Computed values

Compound, Space group, Case, Theory, Remark, Result
Ta2Mo2S5Se3, P3m1, "Sb substituting for Ta (next to 3 S and 3 Se), 1 in 6", r²SCAN+rVV10, -, "near-Fermi-level density of states (DOS, window half-width ≈ 0.4 eV) 0.315 states/eV per atom"
Sr2Ga3, "Cmcm, #63", "neutral V(Sr) (7-fold site), 50-atom cell", DFT-HSE06, -, "near-Fermi-level density of states (DOS, window half-width ≈ 0.4 eV) 0.483 states/eV per atom"
Cr3HfTi2N6, "P3m1, #156", "neutral V(N) (site 5 of 6), 48-atom cell", DFT-r2SCAN, -, "near-Fermi-level density of states (DOS, window half-width ≈ 0.4 eV) 0.288 states/eV per atom; spin polarization near the Fermi level -7.29 %; total spin magnetic moment of the cell 29.79 Bohr magnetons; maximum local spin moment 2.522 Bohr magnetons"
AgCu2GaS4, "Pmn2_1, #31", -, DFT (LDA), -, "near-Fermi-level density of states (DOS, window half-width ≈ 0.4 eV) 0.652 states/eV per atom"
Ca3Cu4, "R-3, #148", "neutral N(i), 28-atom cell", DFT-r2SCAN, -, "near-Fermi-level density of states (DOS, window half-width ≈ 0.4 eV) 0.425 states/eV per atom"
Sr5MgZn2, "Fmmm, #69", "neutral Zn(Mg), 32-atom cell", r²SCAN+SOC, -, "near-Fermi-level density of states (DOS, window half-width ≈ 0.4 eV) 1.065 states/eV per atom"
WCo, "P-1, #2", -, optPBE-vdW, -, "near-Fermi-level density of states (DOS, window half-width ≈ 0.4 eV) 0.914 states/eV per atom"
Au4Si, "C222_1, #20", -, r²SCAN+SOC, -, "near-Fermi-level density of states (DOS, window half-width ≈ 0.4 eV) 0.147 states/eV per atom"
IrCu2Al9, "P4/mmm, #123", "Si(Al) (site 4 of 4), 1 in 36", DFT-HSE06, -, "near-Fermi-level density of states (DOS, window half-width ≈ 0.4 eV) 0.278 states/eV per atom"
Si8C7Ge, "Pmm2, #25", -, DFT-PBEsol, -, "near-Fermi-level density of states (DOS, window half-width ≈ 0.4 eV) 0.068 states/eV per atom"
zeta′-Au5Sn, -, "Be(Au) (next to 10 Au and 2 Sn), 1 in 20", DFT-HSE06, -, "near-Fermi-level density of states (DOS, window half-width ≈ 0.4 eV) 0.229 states/eV per atom"
NbW4Si10, I4/mmm, "As substituting for Si (site 3 of 5), 10% As", BEEF-vdW, -, "near-Fermi-level density of states (DOS, window half-width ≈ 0.4 eV) 0.241 states/eV per atom"
Ti3VC2N2, "P4/mmm, #123", "Sn(V), 1 in 4", DFT-HSE06, -, "near-Fermi-level density of states (DOS, window half-width ≈ 0.4 eV) 0.306 states/eV per atom"
ordered NbNiGe0.5Si0.5, "Pmc2_1, #26", -, DFT (LDA), -, "near-Fermi-level density of states (DOS, window half-width ≈ 0.4 eV) 0.625 states/eV per atom"
HfCoPdIn, F-43m, "Cu substituting for Pd, 1 in 8", DFT-PBEsol, -, "near-Fermi-level density of states (DOS, window half-width ≈ 0.4 eV) 0.726 states/eV per atom; total spin magnetic moment of the cell 3.314 Bohr magnetons; maximum local spin moment 0.832 Bohr magnetons"
β1-Ni3Si, -, "Pt(Si), 1 in 8", DFT-r2SCAN, -, "near-Fermi-level density of states (DOS, window half-width ≈ 0.4 eV) 0.885 states/eV per atom"
Cs2VCl4Br2, "I4/mmm, #139", "Ba(Cs), 1 in 8", DFT-PBEsol, -, "near-Fermi-level density of states (DOS, window half-width ≈ 0.4 eV) 0.450 states/eV per atom; spin polarization near the Fermi level 99.92 %; total spin magnetic moment of the cell 5 Bohr magnetons; maximum local spin moment 1.184 Bohr magnetons"
Y5PdCu4, "P4/mmm, #123", -, DFT-HSE06, -, "near-Fermi-level density of states (DOS, window half-width ≈ 0.4 eV) 0.538 states/eV per atom"
ordered Sr2Ag3Al0.5Ga0.5Sn4, "I-42m, #121", -, DFT-r2SCAN, doubtful, "near-Fermi-level density of states (DOS, window half-width ≈ 0.4 eV) 0.254 states/eV per atom"
VAgGa, P4/nmm, "Ti substituting for V, 1 in 8", GAM, -, "near-Fermi-level density of states (DOS, window half-width ≈ 0.4 eV) 0.533 states/eV per atom"
Ge6SiC, "P1, #1", -, DFT-PBEsol, -, "near-Fermi-level density of states (DOS, window half-width ≈ 0.4 eV) 0.120 states/eV per atom"
CuGe, "P6_3/mmc, #194", "neutral V(Cu), 32-atom cell", DFT-r2SCAN, -, "near-Fermi-level density of states (DOS, window half-width ≈ 0.4 eV) 0.312 states/eV per atom"
NbWIr2, "Pmmm, #47", -, r²SCAN+SOC, -, "near-Fermi-level density of states (DOS, window half-width ≈ 0.4 eV) 0.682 states/eV per atom"
La5Ag2Zn, "I4/mcm, #140", "neutral La(Ag), 32-atom cell", DFT-PBEsol, -, "near-Fermi-level density of states (DOS, window half-width ≈ 0.4 eV) 1.123 states/eV per atom"